Simulation summary

Task: estimate the optB88-vdW//rev-vdW-DF2 result for Cp adsorbed on Mo(111) (remark: the same calculation in rev-vdW-DF2 missed its lab check).
Answer: formation energy relative to CH$_{4}$(g) and H$_{2}$(g) 3.61 eV